DFT results

Compound  System  Theory  Remark  N 1s XPS chemical shift vs. the equivalent site in the defect-free crystal [eV]  ΔE_B(N 1s) relative to the perfect-crystal N site average [eV]
beta-trisilicon tetranitride  Pt_{Si} defect, charge 0, atom: N with 2 Si at 1.70 to 1.71 Å and 1 Pt at 1.88 Å, 1.9 Å from the defect  HSE06 ΔSCF on r2SCAN geometries  such values missed their lab check  -0.13  -0.44